First-principles data

compound  system  theory  unit-cell angle β [°]  V/N_cation [Å^3]
monoclinic (P21/c) Hf0.5Zr0.5O2 with Al on 6.25% of the cation sites, Ti on 3.12% of the cation sites and compensating vacancies on 1.56% of the O sites  stress-free, one quasi-random Zr15Hf14Al2TiO63 cell  r2SCAN+rVV10  99.2  34.36